r2SCAN meta-GGA predicts that CdBe$_{2}$Se$_{3}$ (Fdd2) has a cell parameter a of 7.824 Å, a lattice parameter b of 23.39 Å and a unit-cell parameter c of 10.78 Å.
r2SCAN meta-GGA gives Re substituting for Sc in Sc2C (P-3m1) (1 in 18) a cell parameter a of 3.296 Å, a unit-cell parameter c of 5.579 Å, a mean dopant–neighbour distance over the 3 closest atoms of 2.038 Å and a volume change per atom of -3.033 %.
r2SCAN meta-GGA gives LuVO4 (C2/c) a cell parameter a of 7.046 Å, a lattice parameter b of 11.01 Å and a unit-cell parameter c of 4.982 Å.
DFT (PBEsol) predicts that the point defect $\mathrm{S_{O}}$ in YAsO (Cm) (1/10 substitution) has a cell parameter a of 5.594 Å, a lattice parameter b of 14.22 Å, a unit-cell parameter c of 4.029 Å, a mean dopant–neighbour distance over the 4 closest atoms of 2.513 Å and a volume change per atom of 3.678 %.
HSE06 hybrid DFT gives the point defect $\mathrm{As_{Cu}}$ in chalcopyrite copper aluminum disulfide (I$\bar{4}$2d) (1/10 substitution) a cell parameter a of 5.382 Å, a unit-cell parameter c of 10.52 Å, a mean dopant–neighbour distance over the 4 closest atoms of 2.586 Å and a volume change per atom of 1.995 %.
r2SCAN meta-GGA predicts that the point defect $\mathrm{O_{N}}$ (site 1 of 3) in Zr$_{6}$N$_{5}$ (C2/m) (1/15 substitution) has a cell parameter a of 5.624 Å, a lattice parameter b of 9.739 Å, a unit-cell parameter c of 5.621 Å, a mean dopant–neighbour distance over the 6 closest atoms of 2.344 Å and a volume change per atom of -0.136 %.
r²SCAN+D3(BJ) gives the point defect $\mathrm{Nb_{Hf}}$ in ordered Hf$_{0.5}$Ti$_{0.5}$Se$_{2}$ (P$\bar{3}$m1) (1/6 substitution) a cell parameter a of 3.629 Å, a unit-cell parameter c of 24.42 Å, a mean dopant–neighbour distance over the 6 closest atoms of 2.613 Å and a volume change per atom of -1.463 %.
r²SCAN+rVV10 gives ordered W$_{0.5}$Mo$_{0.5}$Se$_{2}$ (P$\bar{6}$m2) a cell parameter a of 3.305 Å and a unit-cell parameter c of 13.12 Å.
r2SCAN meta-GGA gives the point defect $\mathrm{Hg_{Ga}}$ (next to 2 Ca, 8 Ga and 2 Ir) in Ga$_{4}$IrCa (Pmma) (1/16 substitution) a cell parameter a of 7.713 Å, a lattice parameter b of 4.075 Å, a unit-cell parameter c of 7.071 Å, a mean dopant–neighbour distance over the 12 closest atoms of 2.986 Å and a volume change per atom of 1.422 %.
r2SCAN meta-GGA predicts that the point defect $\mathrm{Hf_{Sr}}$ in Zn$_{4}$SrGe$_{3}$ (P4/mmm) (Hf doping level: 12.5%) has a cell parameter a of 4.410 Å, a unit-cell parameter c of 7.882 Å, a mean dopant–neighbour distance over the 16 closest atoms of 3.383 Å and a volume change per atom of -0.419 %.
HSE06 hybrid DFT gives Lu3CuO6 (P-1) a cell parameter a of 3.482 Å, a lattice parameter b of 5.334 Å, a unit-cell parameter c of 6.819 Å, a density ρ of 9.183 g/cc, a nearest-neighbor distance averaged over all atoms of 2.012 Å and an average bond length from Lu to its 6 closest atoms of 2.259 Å.
DFT (PBEsol) gives the point defect $\mathrm{Ca_{Mn}}$ (5-fold site) in manganese(II) nitride (I4/mmm) (1/24 substitution) a cell parameter a of 2.858 Å, a unit-cell parameter c of 11.57 Å, a mean dopant–neighbour distance over the 5 closest atoms of 2.190 Å and a volume change per atom of 3.191 %.
r2SCAN meta-GGA gives the point defect $\mathrm{Au_{Cu}}$ (site 2 of 2) in SnCu$_{3}$ (I4/mmm) (1/24 substitution) a cell parameter a of 3.904 Å, a unit-cell parameter c of 7.482 Å, a mean dopant–neighbour distance over the 12 closest atoms of 2.782 Å and a volume change per atom of 1.632 %.
r2SCAN meta-GGA predicts that the point defect $\mathrm{In_{Ge}}$ (site 3 of 4) in SnGe$_{4}$Si$_{7}$ (Cm) (1/12 substitution) has a cell parameter a of 14.80 Å, a lattice parameter b of 3.952 Å, a unit-cell parameter c of 9.508 Å, a mean dopant–neighbour distance over the 4 closest atoms of 2.534 Å and a volume change per atom of 1.322 %.
DFT (PBEsol) gives Ir$_{4}$Mg$_{2}$SrSi$_{4}$ (I$\bar{4}$2m) a cell parameter a of 6.973 Å and a unit-cell parameter c of 8.026 Å.
DFT (PBEsol) gives the point defect $\mathrm{Ga_{Si}}$ in InLiSi$_{2}$O$_{6}$ pyroxene (1/8 substitution) a cell parameter a of 9.829 Å, a lattice parameter b of 9.145 Å, a unit-cell parameter c of 5.447 Å, a mean dopant–neighbour distance over the 4 closest atoms of 1.825 Å and a volume change per atom of 1.357 %.
HSE06 hybrid DFT predicts that AuRbCsCl (R3m) has a cell parameter a of 4.960 Å, a unit-cell parameter c of 24.83 Å, a density ρ of 4.245 g/cc, a nearest-neighbor distance averaged over all atoms of 3.467 Å and a shortest nearest-neighbor distance of 3.388 Å.
r2SCAN meta-GGA gives the point defect $\mathrm{Pd_{Ni}}$ (4-fold site) in Sn$_{4}$Ni$_{3}$IrSr$_{2}$ (P$\bar{4}$m2) (1/12 substitution) a cell parameter a of 4.463 Å, a unit-cell parameter c of 10.61 Å, a mean dopant–neighbour distance over the 4 closest atoms of 2.714 Å and a volume change per atom of 0.470 %.
r2SCAN meta-GGA gives BiPd$_{2}$Ca$_{2}$ (C2/c) a cell parameter a of 10.13 Å, a lattice parameter b of 5.682 Å, a unit-cell parameter c of 8.376 Å, a density ρ of 7.128 g/cc, a nearest-neighbor distance averaged over all atoms of 2.825 Å and a cell angle beta (conventional cell) of 104.1 °.
r2SCAN meta-GGA predicts that IrCo5Al2 (Amm2) has a cell parameter a of 4.211 Å, a lattice parameter b of 5.001 Å and a unit-cell parameter c of 9.060 Å.
r2SCAN meta-GGA predicts that the point defect $\mathrm{Se_{P}}$ in Zn$_{2}$CaP$_{2}$ (P$\bar{3}$m1) (1/12 substitution) has a cell parameter a of 4.063 Å, a unit-cell parameter c of 6.769 Å, a mean dopant–neighbour distance over the 4 closest atoms of 2.667 Å and a volume change per atom of 1.668 %.
r2SCAN meta-GGA gives a freestanding sheet of OsKOBr$_{4}$ a cell parameter a of 3.682 Å, a lattice parameter b of 7.802 Å and a geometric thickness (center to center of the outermost atoms) of 3.580 Å.
r²SCAN+rVV10 gives γ-gallium selenide (R3m) a cell parameter a of 3.756 Å and a unit-cell parameter c of 24.09 Å. Experimentally, it has a = 3.755, c = 23.91 Å (γ (3R)).
r2SCAN meta-GGA gives the point defect $\mathrm{Hg_{Zn}}$ in Zn$_{4}$ScCa (F$\bar{4}$3m) (1/16 substitution) a cell parameter a of 7.586 Å, a mean dopant–neighbour distance over the 6 closest atoms of 2.768 Å and a volume change per atom of 1.836 %.